Computed values

| crystal | space group | system | theory | remark | result |
|---|---|---|---|---|---|
| As in place of one Sc atom 0.2 Å below the Al/Sc-terminated Al3Sc(111) surface | - | As relaxes off the site | rev-vdW-DF2 | this method missed its lab check on pure metals | substitution energy (As taken from gaseous AsH3 minus 3/2 H2, Sc returned to solid Sc) 0.83 eV; segregation energy (from the like site 4.9 Å deep, negative if this site is favored) -1.26 eV |
| bare Ir(111) slab | - | Si atom (in C3H9Si; bonded to 3 C, and to Ir of the surface) of the adsorbed product of the step SiHMe3 → SiMe3* + H*, adsorbate coverage of 0.98 per nm² | r2SCAN ΔSCF on r2SCAN+rVV10 geometries | its lab check passed, but had no case like this; the product may have lower forms | core-level Si 2p3/2 binding energy (from the Fermi level, calibrated to one measured line) 98.80 eV |
| neutral loss of NH3 on electron ionization of gaseous HfCl4(NH3) (products: HfCl4⁺ + NH3 + 2 e⁻) | - | - | CCSD(T)//ωB97X-D3(BJ) | not checked against measurements | thermochemical threshold energy at 0 K 12.48 eV |
| Ru(0001) (clean surface) | - | reaction C4H9S* → C4H9* + S* at a full inhibitor layer of butanethiol (bound by BuSH → C4H9S* + ½ H2; 5.7 per nm²), 1.57 nm² surface unit cell | optB88-vdW//r2SCAN+rVV10 | r2SCAN+rVV10 missed its lab check on layers' densities and losses | activation barrier 0.70 eV |
| aqueous-phase deprotonation step [TaF4(OH)(H2O)] → [TaF4(OH)2]⁻ + H⁺ | - | - | ωB97M-V/SMD//B3LYP-D4 with 12 explicit outer waters | this method missed its lab check; the method's mean absolute error on like measurements is 1.6 log units | pKa at 25 °C 0.8; standard Gibbs energy of reaction at 25 °C 4.7 kJ/mol |
| W(110) (clean surface) | - | reaction Hf(NEtMe)4 → C12H31HfN4* + H* (by C-H scission; Hf(NEtMe)4 = tetrakis(ethylmethylamido)hafnium) at a full inhibitor layer of bis(dimethylamino)dimethylsilane (bound by SiMe2(NMe2)2 → SiC4H12N* + C2H6N*; 1.3 per nm²), less one molecule per cell,, 1.48 nm² slab cell, gas phase at 10 Pa | transition-state theory on r2SCAN+rVV10 | not checked against measurements; with estimated vibrations | Arrhenius activation energy of the reaction from the adsorbed state (250 °C) 0.41 eV; log10 of the prefactor of the reaction from the adsorbed state in s⁻¹ (250 °C) 13.1; log10 of the rate constant of the reaction from the adsorbed state in s⁻¹ (250 °C) 9.1; log10 of the reverse rate constant in s⁻¹ (250 °C) 0.8; log10 of the reaction probability per collision (250 °C) 0.0 |
| the gas-phase dissociation BCl(OtBu) → BCl + OtBu | - | - | CCSD(T)//ωB97X-D3(BJ) | not checked against measurements | bond dissociation energy at 0 K 4.13 eV |
| amorphous-phase InGaZnO4 | - | O atom (bonded to 1 In and 2 Ga; 2.46 Å from the defect) at an O vacancy holding one H (charge -1; as H on metal; the missing O was bonded to 1 In, 1 Ga and 1 Zn; nearest metals In at 1.9 Å, Ga at 2.1 Å, Zn at 2.1 Å, Ga at 2.8 Å and Ga at 3.2 Å) | LAK on r2SCAN geometries | such values missed their lab check; a learned potential made the glass; it may ionize in a larger cell; metals trap two of the electrons, and in HSE06 such forms are almost never as stable as charge +1 | quadrupole coupling C_Q of ¹⁷O 6.32 MHz |
| AlH(N(CH3)3)* decomposition to AlH* and N(CH3)3* over Pt(111) | - | - | RPBE//rev-vdW-DF2 | this method puts whole depositions too far uphill; a pose with a barely broken bond is lower | reaction energy (each species adsorbed separately) 0.30 eV |
| MoN | Pnma | vacancy-mediated Si diffusion, Mo-site substitution plus Mo vacancy, b < c < a cell convention, element-rich limits at the elemental phases or spontaneous vacancy onset, ignoring other compounds | optB86b-vdW on r2SCAN geometries | the same calculation in r2SCAN missed its lab check; the perfect host can distort, which makes this less sure; a structure wasn't relaxed in its final electronic state; may not be converged with the cell's size; diffusion in real samples may be far faster | activation energy of diffusion with equilibrium vacancies (Mo-rich) 3.25 eV; activation energy of diffusion with equilibrium vacancies (N-rich) 2.17 eV |
| Si2N2O | Cmc21 | F on O's site next to interstitial H, charge -1, spin 1/2, about Cs symmetry, nucleus: Si with 1 H at 1.76 Å, 3 N at 1.79 to 1.81 Å, 1 F at 1.90 Å and 1 Si at 2.47 Å, with the most spin, mean of 2 alike | DD-PBE0 on HSE06 geometries | this charge is never the stable one | net spin on the atom (in its Voronoi cell) 0.244 electrons |
| gaseous Mo(EtCp)2H | - | name: bis(ethylcyclopentadienyl)hydridomolybdenum | ωB97X-D3(BJ) | - | zero-point energy 7.946 eV |